Calculated properties

* pristine Mo(110), surface Mo atom (bonded to 10 Mo, and to O of the adsorbate; level with the adsorbate-free surface's top heavy atom; one of 2 alike) beside intact adsorbed hexafluoroacetylacetone (enol), θ = 0.89 nm⁻²: r²SCAN on r²SCAN+rVV10 geometries initial-state Bader charge of Mo (no core hole) 0.07 e, atoms-in-molecules (AIM) charge on Mo with the core vacancy present and its charge counted -0.35 e, peak-to-peak variation of the initial-state molybdenum 3d5/2 shift among like atoms 0.13 eV